Calculated properties

Co3(P2O7)2 (space group P-1) by r²SCAN+U → E_above_hull 87 meV atom⁻¹, mass per unit volume 3.31 g/cc
As2P (space group Cm) by r²SCAN+rVV10 → E_above_hull 41 meV atom⁻¹, cohesive energy 3.18 eV per atom, mass per unit volume 4.36 g/cc